Computed values

Ga$_5$InSeTe$_5$, isolated sheet, strained +0.75% along both in-plane axes / HSE06@PBE / calculated energy band gap 1.82 eV